According to DFT-HSE06, Sb_B in zinc-blende boron nitride (remark: the host's gap may be too narrow) has a (+2/+1) level relative to the valence band maximum of 3.92 eV, a (+2/+1) level's depth below the conduction band minimum of 1.87 eV, a (+1/0) level relative to the valence band maximum of 4.65 eV and a (+1/0) level's depth below the conduction band minimum of 1.14 eV.